[r2SCAN+D3(BJ)] SrPtO3 [R-3], (11-20) surface, 5.5 Å film: E_surf = 1.37 J/m²
[rev-vdW-DF2] orthorhombic VHf3NbC5 [No. 44], (010) surface plane, 9.0 Å slab: work function Φ = 4.18 eV
[r²SCAN] ScPdIn2 [C2/m], (110) surface, 9.0 Å film: work function Φ = 4.00 eV
[LDA] monoclinic Pt2SnSb3 [No. 6], neutral Pt vacancy (next to 5 Sb and 1 Sn), vs. pure elements, 24 atoms/cell (remark: doubtful: it includes the strain energy of another functional's geometry): formation energy E_f = 2.84 eV
[MACE-MPA-0+D3(BJ) (machine-learned potential)] Sn2ZnO3 [Pmn21], sheet, 1 layer: E_f = -1.28 eV/atom
[r²SCAN] triclinic ordered Hf0.5Ti2.5N2 [No. 2]: density of states within about 0.4 eV of the Fermi energy = 0.515 states/eV per atom
[PBEsol] orthorhombic Cd2HgS2Se [No. 36]: lowest optical phonon frequency at Γ (imaginary shown as negative) = 27.52 cm-1
[PBEsol] ZrIrGa5 [P4/mmm], neutral Ir-on-Ga antisite (11-fold site), 28-atom cell: density of states within about 0.4 eV of the Fermi energy = 0.352 states/eV per atom
[r2SCAN+D3(BJ)] orthorhombic CuZnBi [No. 63], 2D slab, 2-layer-thick film: average nearest-neighbor distance = 2.637 Å, vertical distance between the top and bottom atoms = 16.14 Å, average interlayer spacing = 9.674 Å
[LDA] AgCd2GaSe4 [I-42m], Ge substituting for Ga, 1 in 5 (remark: doubtful: it includes the strain energy of another functional's geometry): ΔE_sub = 1.47 eV
[HSE06] h-TiAl2, substitutional Ag impurity at the Ti site, 8.33% Ag substitution: density of states within about 0.4 eV of the Fermi energy = 0.344 states/eV per atom
[HSE06] Hf3ZrS8, sheet: electron affinity (EA) = 4.97 eV
[LDA] monoclinic ordered SnS1.2Se0.8 [No. 12], 2D slab, 2-layer-thick film: electron affinity (EA) = 5.48 eV
[LDA] CuAsO2, 2D slab: ionization potential = 4.79 eV
[HISS] triclinic TiMo3Se5Te3 [No. 1]: density of states within about 0.4 eV of the Fermi energy = 0.234 states/eV per atom
[PET-OMat-S+D3(BJ) (machine-learned potential)] tetragonal AgAl3As2Te2 [No. 115], substitutional Zn impurity at the Ag site, 1 of 4 replaced: ΔE_sub = 0.00 eV
[PBEsol] SrMgSi4 [P6/mmm]: density of states within about 0.4 eV of the Fermi energy = 0.442 states/eV per atom
[rVV10] orthorhombic ordered InSe0.75S0.25 [No. 44], neutral In antisite on the Se site (site 1 of 3), supercell of 32 atoms: calculated gap between the highest occupied and lowest unoccupied levels = 0.000 eV
[PBEsol] tetragonal PtPd6Au [No. 123], substitutional Cu impurity at the Pt site, 1 of 4 replaced: density of states within about 0.4 eV of the Fermi energy = 1.479 states/eV per atom
[r2SCAN+SOC] tetragonal Y2SiSe [No. 141], (101) surface plane, 10.3 Å slab: work function Φ = 3.34 eV
[r²SCAN] monoclinic ZrNb4CrC6 [No. 10], neutral C self-interstitial, vs. pure elements, 24 atoms/cell (remark: not the ground state): formation energy E_f = 3.06 eV
[SOGGA] La8Sb2Te4SeS [C2/m]: density of states within about 0.4 eV of the Fermi energy = 0.552 states/eV per atom
[r2SCAN+rVV10] tetragonal ordered Ta0.75Nb0.25Co2 [No. 115], substitutional Mo impurity at the Ta site (next to 12 Co and 4 Ta), 1 of 6 replaced: density of states within about 0.4 eV of the Fermi energy = 0.991 states/eV per atom, electron spin polarization in an energy window around E_F = -5.09 %, total magnetization of the cell = 26.16 μB, maximum local spin moment = 1.575 μB
[HSE06] tetragonal NaAg4Cl5 [No. 139], (100) surface plane, 7.7 Å slab: ionization potential = 6.52 eV
[mBEEF] trigonal Ta4Sn8Pt4PSe31 [No. 156]: density of states within about 0.4 eV of the Fermi energy = 0.242 states/eV per atom
[HSE12] MgHg2SSe2 [Cmc21], (100) surface, 12.7 Å film: ionization potential = 6.64 eV
[PET-OMat-S (machine-learned potential)] rhombohedral Ti2Co3Al2 [No. 160]: elastic stiffness constant C44 = 31.44 GPa, ν (Hill average) = 0.404, longitudinal wave velocity of the polycrystalline aggregate = 5.301 km s⁻¹, polycrystalline transverse sound velocity = 2.128 km s⁻¹, Debye temperature from elastic constants = 301.5 K
[r²SCAN] tetragonal BaAgO2 [No. 123]: cell length a = 4.275 Å, lattice constant c = 3.663 Å
[PBEsol] CaOBr, Te substituting for Br in a sheet, 1 in 8 (remark: doubtful: the cell isn't fully relaxed): ΔE_sub = 3.14 eV
[MACE-MPA-0 (machine-learned potential)] tetragonal ordered InP0.25As0.25Sb0.5 [No. 121], substitutional Sn impurity at the In site, 1 of 16 replaced: ΔE_sub = 0.60 eV
[PBEsol+SOC] tetragonal Pd2NiAu [No. 123], (110) surface plane, 3.9 Å slab (remark: doubtful: it includes the strain energy of another functional's geometry): E_surf = 1.82 J/m²
[r2SCAN+rVV10] orthorhombic FeCo4Ni3B4 [No. 38], substitutional Ru impurity at the Co site (next to 4 B, 2 Co and 9 Ni), 1 of 12 replaced (remark: doubtful: it includes the strain energy of another functional's geometry): ΔE_sub = 0.53 eV